First-principles data

PBEsol gives LiNa5S6 [Amm2] a formation energy of -0.85 eV/atom.